First-principles data

* Cs₃K₂AuAs₂ (R-3m, rhombohedral): r2SCAN (remark: doubtful) hole mass (harmonic mean over directions) 1.080 m_e
* SiCl4 (I-43m), at 1.5 GPa: HSE06+D3 theoretical smallest direct gap 7.453 eV, hole mass (harmonic mean over directions) 1.653 m_e